At the TASK on r²SCAN geometries level, the F-43m phase of BAs with Si-for-B substitution at 6.25% of the B positions (doping level 2.3×10²¹ cm⁻³) (neutral dopants on a regular lattice, r2SCAN cell of the dopant-free crystal, SOC off) (remark: not checked against measurements) shows a number of free electrons donated by each dopant atom of 1.

At the LAK on r²SCAN geometries level, Sb-site-doped AlSb (F-43m) with 2.7×10²⁰ Te atoms per cm³ (1.56% of that sublattice) (neutral dopant repeated periodically, cell clamped at the dopant-free r2SCAN+rVV10 lattice, SO coupling ignored) (remark: not checked against measurements) shows a number of free electrons donated by each dopant atom of 1.

At the LAK on r²SCAN geometries level, GaP (F-43m) with Sn on 1.56% of the Ga sites (3.9×10²⁰ cm⁻³) (periodic array of neutral dopants, at the undoped r2SCAN lattice, no spin-orbit coupling) (remark: not checked against measurements; one dopant per cell can't show mixed charge states) shows a number of free electrons donated by each dopant atom of 1.

According to LAK on r²SCAN geometries, Zn$_{2}$SnO$_{4}$ (P$_{4122}$) doped to 3.1×10²¹ cm⁻³ with Ce on the Zn sublattice (12.5% of sites) (ordered array of neutral impurities, 4 nearest-neighbor O, pure host's r2SCAN lattice, spin-orbit coupling neglected) (remark: not checked against measurements; one dopant per cell can't show mixed charge states) has a number of free electrons donated by each dopant atom of 1.

At the r²SCAN level, Cl:CdSe in the wurtzite (P6₃mc) structure at [Cl] = 2.4×10²⁰ cm⁻³, i.e. 1.39% of the Se sites (neutral dopant repeated periodically, cell clamped at the dopant-free r2SCAN+rVV10 lattice, SO coupling ignored) (remark: not checked against measurements) shows a number of free electrons donated by each dopant atom of 1.

At the r²SCAN on r²SCAN+rVV10 geometries level, Cl_Se-substituted γ-InSe (R3m) at an Cl fraction of 2% on the Se site, 3.4×10²⁰ cm⁻³ (bulk layered structure, periodic neutral dopants, site beside 3 In in the upper half of the layer (along z), host r2SCAN+rVV10 lattice, SOC off) (remark: not checked against measurements) shows a number of free electrons donated by each dopant atom of 1.

According to r²SCAN, wurtzite CdS (P6₃mc) containing 1.2×10²¹ cm⁻³ of In on the Cd site (6.25% substitution) (neutral dopant repeated periodically, cell clamped at the dopant-free r2SCAN+rVV10 lattice, SO coupling ignored) (remark: not checked against measurements; one dopant per cell can't show mixed charge states) has a number of free electrons donated by each dopant atom of 1.

According to TASK on r²SCAN geometries, Sb-site-doped InSb (F-43m) with 9.0×10²⁰ S atoms per cm³ (6.25% of that sublattice) (neutral dopant repeated periodically, cell clamped at the dopant-free r2SCAN+rVV10 lattice, SO coupling ignored) (remark: not checked against measurements) has a number of free electrons donated by each dopant atom of 1.

At the LAK on r²SCAN geometries level, Te-site-doped ZnTe (F-43m) with 2.8×10²⁰ Br atoms per cm³ (1.56% of that sublattice) (neutral dopant repeated periodically, cell clamped at the dopant-free r2SCAN+rVV10 lattice, SO coupling ignored) (remark: not checked against measurements) shows a number of free electrons donated by each dopant atom of 1.

At the TASK on r²SCAN geometries level, Ta-doped InGaZnO$_{4}$ (R3m, 6.25% of Zn sites, 7.7×10²⁰ cm⁻³) (Ga/Zn layer-ordered crystal, periodic neutral dopants on C$_{s}$ sites, pristine r2SCAN cell, no SOC) (remark: not checked against measurements) shows a number of free electrons donated by each dopant atom of 3.

According to LAK on r²SCAN geometries, Sb-site-doped InSb (F-43m) with 9.0×10²⁰ Se atoms per cm³ (6.25% of that sublattice) (neutral dopant repeated periodically, cell clamped at the dopant-free r2SCAN+rVV10 lattice, SO coupling ignored) (remark: not checked against measurements) has a number of free electrons donated by each dopant atom of 1.

At the LAK on r²SCAN geometries level, Zn$_{2}$SnO$_{4}$ (P$_{4122}$) doped to 1.5×10²¹ cm⁻³ with W on the Sn sublattice (12.5% of sites) (neutral dopants on a regular lattice, r2SCAN cell of the dopant-free crystal, SOC off) (remark: not checked against measurements; one dopant per cell can't show mixed charge states; dopant states pin the Fermi level, so the carrier count is an estimate) shows a number of free electrons donated by each dopant atom of 0.08.

According to r²SCAN, P-site-doped GaP (F-43m) with 7.7×10²⁰ S atoms per cm³ (3.12% of that sublattice) (neutral dopants on a regular lattice, r2SCAN cell of the dopant-free crystal, SOC off) (remark: not checked against measurements) has a number of free electrons donated by each dopant atom of 1.

At the LAK on r²SCAN geometries level, cubic BN (F-43m) with a 6.25% Se fraction on the N sublattice (5.3×10²¹ cm⁻³) (neutral dopants on a regular lattice, r2SCAN cell of the dopant-free crystal, SOC off) (remark: not checked against measurements) shows a number of free electrons donated by each dopant atom of 1.

According to r²SCAN, InN (space group P63mc) doped with 2.0×10²¹ cm⁻³ S (6.25% of the N sublattice) (neutral dopants on a regular lattice, r2SCAN cell of the dopant-free crystal, SOC off) (remark: not checked against measurements) has a number of free electrons donated by each dopant atom of 1.

At the HSE06 on r²SCAN geometries level, Zn2SnO4 (P4122) with Al on 6.25% of the Zn sites (1.5×10²¹ cm⁻³) (periodic array of neutral dopants, site beside 6 O, at the undoped r2SCAN lattice, site symmetry 2, no spin-orbit coupling) (remark: not checked against measurements) shows a number of free electrons donated by each dopant atom of 1 and a computed forbidden energy gap of the dopant-free host of 3.226 eV.

According to HSE06 on r²SCAN geometries, wurtzite CdS (P6₃mc) containing 1.2×10²¹ cm⁻³ of Al on the Cd site (6.25% substitution) (neutral dopant repeated periodically, cell clamped at the dopant-free r2SCAN+rVV10 lattice, SO coupling ignored) (remark: not checked against measurements) has a number of free electrons donated by each dopant atom of 1 and a computed forbidden energy gap of the dopant-free host of 2.215 eV.